Calculated properties

| Formula | Symmetry | Functional | Remark | ΔE_mix vs. Pca21 BaLaNSe and Pca21 SrLaNSe [meV atom⁻¹] |
|---|---|---|---|---|
| La₄SrBa₃N₄Se₄ | P1 | sX-LDA | doubtful: it includes the strain energy of another functional's geometry | 7.483 |
| BaSrLa2N2Se2 | Pc | SOGGA | doubtful: it includes the strain energy of another functional's geometry | 11.99 |